Relaxed structures from a DFT study of As on Ga's site at the perfect screw dislocation in GaAs (F-43m)

They can include metastable forms and reference structures, such as a clean host or a free molecule. Learned potentials proposed many of the starting structures, and made any amorphous part.

The defect in the dipole's cell (As289Ga287), relaxed in r2SCAN:
576
Lattice="21.2493 -19.6576 2.0034 20.655 19.6576 -2.0062 0 0 16.0337" pbc="T T T"
Ga 30.106 10.23 -0.967
As 13.841 9.35 -0.761
Ga 13.837 6.896 -0.683
As 27.777 9.459 -0.749
As 25.464 6.182 -0.55
Ga 16.155 10.182 -0.605
Ga 23.123 10.262 -0.564
As 16.153 12.636 -0.576
Ga 25.43 13.56 -0.592
As 18.51 6.123 -0.506
Ga 20.819 6.966 -0.484
As 20.81 9.42 -0.531
As 23.116 12.718 -0.508
Ga 18.462 13.477 -0.48
Ga 18.539 3.671 -0.359
As 18.439 15.93 -0.339
Ga 20.738 16.784 -0.302
Ga 40.717 0.399 0.018
As 20.657 19.233 -0.038
Ga 5.789 0.484 0.111
As 25.731 -3.628 0.39
Ga 14.124 -2.957 0.382
As 5.688 2.924 0.383
Ga 35.981 3.605 0.44
Ga 28.073 -2.826 0.492
As 30.059 0.579 0.575
As 33.684 2.714 0.647
Ga 8.003 3.698 0.618
As 11.855 -3.884 0.694
As 8.009 6.165 0.73
As 30.406 -6.927 0.82
Ga 11.812 -6.3 0.774
Ga 31.285 6.951 0.918
As 10.335 9.407 0.971
As 31.29 9.41 0.987
As 9.46 -6.972 1.122
Ga 10.33 6.944 1.056
Ga 32.708 -6.098 1.16
As 32.684 -3.603 1.205
As 28.933 6.271 1.244
Ga 12.664 10.189 1.19
As 12.728 2.783 1.328
Ga 26.613 10.283 1.296
Ga 28.898 3.86 1.406
As 15.019 6.088 1.365
As 17.326 9.377 1.416
As 24.295 9.456 1.425
As 26.616 12.743 1.364
Ga 14.981 13.452 1.413
Ga 7.043 -2.767 1.527
Ga 15.032 3.632 1.517
As 21.988 6.156 1.53
Ga 17.332 6.922 1.473
Ga 24.297 7.001 1.46
Ga 19.637 10.217 1.473
As 19.629 12.671 1.517
Ga 21.937 13.515 1.519
As 4.742 -3.638 1.582
Ga 35.023 -2.915 1.563
As 26.632 2.919 1.622
As 10.715 -0.569 1.66
As 19.709 2.85 1.683
Ga 22.008 3.702 1.673
As 21.904 15.967 1.672
As 34.885 -0.472 1.894
Ga 12.948 0.369 1.917
Ga 26.594 0.461 1.949
As 17.504 -0.454 2.022
As 24.338 -0.399 1.994
Ga 2.28 0.438 2.001
Ga 19.796 0.403 1.968
Ga 37.211 0.373 2
As 6.961 -0.332 2.092
As 20.004 -16.809 2.292
Ga 22.307 -15.955 2.306
As 22.203 -3.691 2.288
Ga 17.573 -2.906 2.273
Ga 24.505 -2.841 2.328
As 22.283 -13.5 2.444
As 19.925 -6.988 2.441
Ga 22.236 -6.145 2.444
As 15.272 -3.754 2.403
As 37.173 2.813 2.392
Ga 4.533 3.73 2.405
Ga 17.625 -12.745 2.494
Ga 24.595 -12.662 2.516
As 17.62 -10.286 2.545
As 24.594 -10.202 2.545
Ga 19.935 -9.445 2.491
Ga 15.281 -6.208 2.539
As 15.309 -13.587 2.599
As 26.912 -6.901 2.603
As 29.273 -3.626 2.625
Ga 10.614 -2.915 2.613
Ga 26.907 -9.359 2.675
As 9.176 3.013 2.719
Ga 12.966 -9.481 2.762
As 12.97 -7.031 2.774
Ga 29.245 -6.103 2.777
Ga 32.505 3.663 2.755
As 32.475 6.121 2.854
Ga 30.111 10.251 3.046
Ga 9.078 0.608 3.066
As 11.523 6.108 3.129
As 33.915 -7.013 3.162
Ga 8.29 -6.099 3.19
Ga 29.882 0.722 3.225
Ga 11.525 3.641 3.226
As 13.836 9.373 3.242
Ga 31.583 -2.903 3.3
As 30.136 3.108 3.347
Ga 13.843 6.915 3.324
Ga 27.765 7.036 3.3
As 27.777 9.483 3.28
As 8.316 -3.629 3.362
Ga 16.154 10.188 3.401
Ga 23.12 10.255 3.446
As 16.15 12.642 3.428
Ga 25.427 13.55 3.41
As 36.223 -3.753 3.542
As 18.503 6.112 3.503
As 25.457 6.198 3.465
Ga 20.813 6.958 3.525
As 20.807 9.413 3.478
As 23.114 12.71 3.499
Ga 18.461 13.481 3.526
Ga 3.548 -2.833 3.645
As 16.218 2.811 3.585
Ga 25.459 3.747 3.608
Ga 38.523 -2.906 3.682
As 23.167 2.891 3.704
Ga 18.528 3.657 3.652
As 18.437 15.935 3.668
Ga 20.735 16.789 3.709
As 38.455 -0.455 3.939
As 3.39 -0.394 3.985
As 20.95 -0.426 3.999
As 27.814 -0.35 3.96
Ga 16.267 0.372 3.967
Ga 23.22 0.443 3.977
Ga 33.9 0.378 4.037
Ga 40.747 0.4 3.997
As 20.648 19.237 3.984
As 13.939 -0.483 4.069
Ga 5.656 0.439 4.072
As 23.479 -16.771 4.286
Ga 18.828 -16.001 4.33
As 18.738 -3.728 4.293
Ga 21.037 -2.875 4.263
As 31.659 -0.567 4.308
Ga 18.763 -6.182 4.44
As 25.688 -3.643 4.397
Ga 14.081 -2.927 4.389
As 5.709 2.906 4.393
As 18.8 -13.544 4.476
As 25.761 -13.474 4.526
Ga 21.112 -12.699 4.458
As 21.104 -10.242 4.498
Ga 23.419 -9.402 4.533
As 16.454 -7.022 4.529
As 23.409 -6.944 4.474
Ga 27.998 -2.8 4.477
Ga 35.99 3.632 4.46
Ga 14.15 -12.758 4.648
Ga 16.459 -9.476 4.566
Ga 25.724 -6.104 4.564
Ga 28.074 -12.654 4.696
As 14.147 -10.307 4.717
As 28.076 -10.202 4.701
As 11.747 -3.663 4.679
As 33.684 2.787 4.655
Ga 7.997 3.832 4.678
As 30.415 -6.97 4.84
Ga 11.761 -6.147 4.775
As 7.987 6.253 4.753
Ga 30.404 -9.426 4.927
Ga 31.279 6.952 4.926
As 10.34 9.407 4.983
As 31.288 9.41 4.994
As 9.452 -6.944 5.139
Ga 10.333 6.952 5.063
Ga 32.768 -6.291 5.168
As 32.811 -3.871 5.223
Ga 12.672 10.167 5.227
As 28.944 6.213 5.268
Ga 26.599 10.298 5.313
As 12.722 2.735 5.368
Ga 28.923 3.768 5.42
As 15.011 6.076 5.374
As 17.323 9.374 5.423
As 24.289 9.456 5.439
As 26.6 12.748 5.381
Ga 14.99 13.439 5.43
Ga 7.062 -2.809 5.502
Ga 15.029 3.611 5.537
As 21.982 6.159 5.542
Ga 17.327 6.916 5.483
Ga 24.289 7.002 5.477
Ga 19.637 10.217 5.481
As 19.631 12.673 5.524
Ga 21.942 13.519 5.527
As 4.748 -3.655 5.583
Ga 35.084 -2.956 5.564
As 26.624 2.933 5.618
Ga 9.042 0.556 5.673
As 19.705 2.85 5.693
Ga 22.003 3.706 5.687
As 21.914 15.975 5.678
As 35.129 -0.507 5.916
Ga 26.66 0.492 5.925
As 17.498 -0.461 5.974
As 6.833 -0.389 6.024
As 24.383 -0.385 6.006
Ga 2.284 0.437 6.045
Ga 19.777 0.401 5.953
Ga 37.376 0.371 6.008
Ga 12.856 0.33 6.134
As 20.008 -16.811 6.297
Ga 22.309 -15.962 6.311
As 22.202 -3.687 6.304
Ga 17.563 -2.909 6.27
Ga 24.502 -2.83 6.347
As 15.264 -3.761 6.385
As 37.196 2.806 6.392
Ga 4.53 3.727 6.388
As 22.285 -13.507 6.451
Ga 17.631 -12.736 6.506
Ga 24.596 -12.666 6.525
Ga 19.936 -9.441 6.504
As 19.925 -6.985 6.456
Ga 15.279 -6.214 6.535
Ga 22.236 -6.143 6.457
As 15.317 -13.568 6.617
As 17.623 -10.279 6.558
As 24.587 -10.212 6.552
As 26.898 -6.934 6.604
As 29.223 -3.665 6.588
Ga 12.963 -9.479 6.738
Ga 26.906 -9.391 6.677
As 12.961 -7.025 6.723
As 9.17 2.87 6.653
Ga 29.222 -6.125 6.773
Ga 10.613 -3.014 6.827
Ga 32.434 3.646 6.795
As 31.635 -0.587 6.896
As 32.459 6.109 6.862
Ga 31.571 -3.022 7.111
As 10.7 -0.589 7.084
As 11.507 6.103 7.136
Ga 30.106 10.24 7.056
As 33.929 -7.047 7.222
Ga 8.269 -6.105 7.213
Ga 11.48 3.641 7.203
As 30.114 2.904 7.346
Ga 13.838 6.894 7.337
Ga 27.759 7.043 7.286
As 13.84 9.347 7.263
As 27.772 9.483 7.281
As 8.274 -3.648 7.403
Ga 16.154 10.178 7.413
As 16.153 12.632 7.444
Ga 25.43 13.559 7.431
As 18.51 6.124 7.515
As 25.458 6.191 7.473
Ga 20.819 6.967 7.538
As 20.809 9.422 7.49
Ga 23.122 10.265 7.458
As 23.114 12.721 7.513
Ga 18.462 13.475 7.537
As 36.236 -3.767 7.57
Ga 3.562 -2.826 7.65
As 16.241 2.817 7.604
Ga 25.473 3.737 7.63
Ga 38.53 -2.914 7.699
As 23.171 2.89 7.711
Ga 18.539 3.672 7.665
As 18.441 15.928 7.683
Ga 20.739 16.784 7.717
Ga 33.804 0.317 7.851
As 38.474 -0.467 7.993
As 3.486 -0.383 8.004
As 20.921 -0.422 8.004
As 27.753 -0.402 7.961
Ga 16.433 0.381 7.977
Ga 23.207 0.44 7.97
Ga 40.746 0.399 8.028
As 20.657 19.232 7.986
As 14.192 -0.504 8.061
Ga 5.789 0.482 8.129
Ga 29.95 0.58 8.245
As 23.475 -16.77 8.3
Ga 18.838 -15.994 8.339
As 18.722 -3.722 8.301
Ga 21.022 -2.871 8.271
Ga 18.752 -6.178 8.449
As 25.69 -3.664 8.399
Ga 14.127 -2.954 8.401
As 5.688 2.922 8.402
As 18.808 -13.541 8.483
As 25.762 -13.475 8.538
Ga 21.117 -12.7 8.464
As 21.106 -10.245 8.506
Ga 23.418 -9.407 8.543
As 16.44 -7.016 8.54
As 23.407 -6.953 8.483
Ga 28.004 -2.827 8.487
Ga 35.977 3.6 8.452
Ga 16.448 -9.473 8.577
Ga 25.72 -6.118 8.568
As 33.668 2.725 8.628
Ga 8.003 3.697 8.636
Ga 14.133 -12.747 8.66
Ga 28.069 -12.636 8.74
As 14.126 -10.284 8.725
As 28.074 -10.188 8.726
As 11.857 -3.881 8.712
As 8.008 6.163 8.748
As 30.406 -6.961 8.841
Ga 11.814 -6.296 8.793
Ga 30.408 -9.419 8.937
Ga 31.287 6.956 8.935
As 10.334 9.404 8.994
As 31.293 9.413 9.007
As 9.462 -6.964 9.142
Ga 10.328 6.944 9.076
Ga 32.732 -6.197 9.164
As 32.747 -3.742 9.19
Ga 12.663 10.185 9.22
As 12.727 2.785 9.348
Ga 28.956 3.832 9.348
As 28.942 6.254 9.255
Ga 26.615 10.283 9.33
As 15.016 6.093 9.389
As 17.322 9.38 9.438
As 24.294 9.459 9.448
As 26.617 12.744 9.391
Ga 14.976 13.451 9.431
Ga 7.042 -2.767 9.547
Ga 15.03 3.636 9.539
Ga 17.33 6.925 9.493
Ga 24.298 7.005 9.482
Ga 19.634 10.219 9.493
As 19.624 12.673 9.539
Ga 21.933 13.516 9.54
As 4.741 -3.639 9.604
Ga 35.052 -2.938 9.559
As 26.667 2.903 9.61
As 21.99 6.157 9.553
As 10.714 -0.568 9.678
As 19.713 2.851 9.707
Ga 22.013 3.702 9.699
As 21.899 15.968 9.695
As 34.945 -0.496 9.875
Ga 12.948 0.37 9.937
Ga 26.619 0.432 9.935
As 24.349 -0.398 10.011
Ga 2.28 0.437 10.022
Ga 19.803 0.404 10.006
Ga 37.249 0.362 9.993
As 17.509 -0.453 10.051
As 6.959 -0.332 10.113
As 20.009 -16.81 10.31
Ga 22.309 -15.955 10.325
As 22.198 -3.694 10.305
Ga 17.575 -2.904 10.296
Ga 24.5 -2.841 10.343
As 15.274 -3.752 10.423
As 37.168 2.802 10.403
Ga 4.533 3.731 10.424
As 22.282 -13.501 10.462
Ga 17.624 -12.748 10.511
Ga 24.593 -12.665 10.533
Ga 19.933 -9.447 10.51
As 19.922 -6.991 10.459
Ga 22.232 -6.147 10.462
As 15.308 -13.59 10.612
As 17.619 -10.289 10.562
As 24.59 -10.208 10.562
As 26.907 -6.914 10.613
Ga 15.283 -6.206 10.559
As 29.268 -3.643 10.59
Ga 10.614 -2.914 10.632
Ga 26.903 -9.366 10.691
As 9.175 3.014 10.738
Ga 12.968 -9.478 10.781
As 12.972 -7.028 10.793
Ga 29.234 -6.101 10.779
Ga 30.112 0.573 10.772
Ga 32.483 3.635 10.773
As 32.479 6.099 10.861
Ga 9.077 0.609 11.085
As 11.522 6.112 11.15
Ga 30.113 10.243 11.065
As 33.911 -7.021 11.206
Ga 8.29 -6.099 11.212
Ga 31.614 -2.933 11.175
Ga 11.523 3.644 11.245
As 30.15 2.96 11.278
Ga 13.839 6.924 11.349
Ga 27.788 6.994 11.319
As 13.829 9.385 11.275
As 27.787 9.454 11.304
As 8.317 -3.629 11.382
Ga 16.15 10.195 11.423
Ga 25.425 13.552 11.431
As 18.502 6.114 11.522
As 25.468 6.189 11.479
Ga 20.812 6.96 11.542
As 20.806 9.415 11.496
Ga 23.118 10.256 11.465
As 16.141 12.649 11.453
As 23.112 12.711 11.518
Ga 18.452 13.486 11.548
As 36.216 -3.756 11.566
As 16.218 2.81 11.603
Ga 25.493 3.736 11.588
Ga 38.515 -2.907 11.701
Ga 3.544 -2.833 11.666
As 23.194 2.887 11.72
Ga 18.528 3.659 11.672
As 18.422 15.94 11.694
Ga 20.723 16.791 11.731
As 27.982 -0.327 11.876
As 31.689 -0.688 12.04
As 38.44 -0.458 11.967
As 3.386 -0.394 12.008
As 20.988 -0.421 12.032
Ga 33.872 0.303 11.99
Ga 16.265 0.372 11.989
Ga 23.275 0.438 12.01
Ga 40.734 0.398 12.021
As 20.633 19.239 12.009
As 13.938 -0.484 12.089
Ga 5.653 0.44 12.092
As 23.479 -16.771 12.305
Ga 18.821 -16.003 12.346
As 18.746 -3.726 12.313
Ga 21.048 -2.872 12.285
As 25.714 -3.635 12.396
Ga 14.081 -2.928 12.408
Ga 28.024 -2.761 12.443
As 5.71 2.908 12.411
As 18.799 -13.546 12.493
As 25.761 -13.472 12.544
Ga 21.111 -12.699 12.475
As 21.105 -10.241 12.516
Ga 23.42 -9.399 12.55
As 16.457 -7.023 12.548
As 23.415 -6.94 12.489
Ga 18.766 -6.181 12.459
Ga 35.973 3.611 12.477
Ga 16.459 -9.478 12.584
Ga 25.731 -6.094 12.572
Ga 14.148 -12.766 12.664
Ga 28.075 -12.649 12.714
As 14.148 -10.314 12.733
As 28.077 -10.196 12.718
As 11.747 -3.665 12.698
As 33.676 2.731 12.652
Ga 7.997 3.836 12.696
Ga 11.761 -6.15 12.794
As 7.988 6.258 12.771
Ga 30.402 -9.408 12.943
As 30.411 -6.952 12.851
Ga 31.286 6.925 12.932
As 10.337 9.422 13
As 31.288 9.388 13.011
Ga 10.333 6.963 13.081
As 9.453 -6.95 13.158
Ga 32.754 -6.239 13.201
As 32.768 -3.821 13.23
As 28.977 6.12 13.286
Ga 12.661 10.202 13.255
Ga 26.604 10.288 13.324
As 12.72 2.734 13.384
Ga 28.971 3.632 13.377
As 15.011 6.075 13.391
As 17.322 9.377 13.44
As 26.601 12.74 13.396
Ga 7.061 -2.809 13.52
Ga 17.325 6.919 13.499
Ga 24.294 6.993 13.486
As 24.292 9.449 13.453
Ga 19.635 10.219 13.498
As 19.629 12.675 13.54
Ga 14.977 13.457 13.455
Ga 21.94 13.521 13.543
As 4.747 -3.654 13.603
Ga 35.048 -2.949 13.577
As 26.645 2.929 13.621
Ga 15.027 3.611 13.553
As 21.985 6.157 13.555
Ga 9.041 0.556 13.69
As 19.713 2.849 13.707
Ga 22.014 3.704 13.693
As 21.912 15.976 13.693
As 35.063 -0.508 13.947
Ga 26.825 0.501 13.853
As 17.504 -0.463 13.99
As 6.833 -0.389 14.042
As 24.508 -0.378 14.035
Ga 19.787 0.4 13.968
Ga 37.318 0.355 14.033
Ga 2.273 0.439 14.066
Ga 12.851 0.329 14.15
As 20.002 -16.811 14.314
Ga 22.305 -15.961 14.328
As 22.229 -3.678 14.322
Ga 17.565 -2.911 14.287
As 15.265 -3.764 14.402
Ga 24.541 -2.826 14.352
As 37.185 2.799 14.411
Ga 4.529 3.731 14.405
As 22.287 -13.504 14.468
Ga 17.626 -12.741 14.524
Ga 24.598 -12.659 14.542
Ga 19.938 -9.439 14.522
As 19.934 -6.981 14.473
Ga 22.248 -6.135 14.473
As 15.311 -13.584 14.632
As 17.624 -10.282 14.576
As 24.593 -10.203 14.569
As 26.911 -6.912 14.616
Ga 15.278 -6.218 14.552
As 29.243 -3.613 14.582
Ga 26.912 -9.373 14.693
As 12.96 -7.034 14.74
As 9.17 2.871 14.669
Ga 12.961 -9.49 14.754
Ga 29.231 -6.078 14.78
Ga 10.611 -3.016 14.843
As 31.504 -0.352 14.786
Ga 32.483 3.586 14.814
As 32.442 6.067 14.881
Ga 31.558 -2.81 15.091
As 10.697 -0.59 15.101
As 11.507 6.105 15.15
Ga 8.269 -6.109 15.229
Ga 11.479 3.643 15.219
As 33.907 -7.002 15.259
Ga 27.772 7.011 15.279
As 8.274 -3.652 15.42
As 30.105 2.877 15.5
As 36.203 -3.751 15.597
As 16.242 2.814 15.616
Ga 25.479 3.73 15.637
Ga 38.503 -2.909 15.725
Ga 3.56 -2.824 15.666
As 23.177 2.887 15.721
Ga 33.671 0.278 15.899
As 38.433 -0.462 16.023
As 3.485 -0.38 16.019
As 20.946 -0.42 16.01
Ga 16.429 0.379 15.986
Ga 23.244 0.437 15.963
As 14.188 -0.506 16.073
As 27.861 -0.351 16.061
As 23.472 -16.767 16.316
As 18.729 -3.722 16.315
Ga 21.033 -2.87 16.282
Ga 18.827 -15.997 16.355
As 18.807 -13.542 16.5
Ga 21.117 -12.697 16.48
As 21.113 -10.239 16.523
As 23.425 -6.936 16.5
Ga 18.753 -6.18 16.464
As 25.765 -13.47 16.555
Ga 16.443 -9.481 16.593
Ga 23.427 -9.395 16.559
As 16.44 -7.022 16.556
Ga 25.744 -6.095 16.583
Ga 14.124 -12.771 16.677
As 14.119 -10.301 16.742
As 28.079 -10.174 16.742
Ga 28.072 -12.626 16.756
Ga 30.411 -9.396 16.953
